Computed values

crystal; symmetry; functional; result
BaB2Br8; C2/c; r²SCAN+rVV10; formation energy -1.06 eV per atom
Ni₂VGa; P4/mmm; DFT-r2SCAN; "site moments (Ni) 0.44 μB; site moments (V) 1.22 μB"